Calculated properties

compound  symmetry  functional  result
TaScBa2O6  P4/mmm, no. 123  DFT (PBEsol)  E_f -3.27 eV per atom
Y2CrNi5  R3m  DFT (PBE)  magnetic moment 0.42 μ_B/atom